Simulation summary

We ran SCC-DFTB (tight binding) on lonsdaleite (carbon) (-1% biaxial strain in the (0001) plane) and found that its lowest zone-center optical phonon frequency (negative if imaginary) is 576.3 cm⁻¹.
We ran AM05 on red copper oxide [Pn-3m] and found that its lowest zone-center optical phonon frequency (negative if imaginary) is 68.13 cm⁻¹.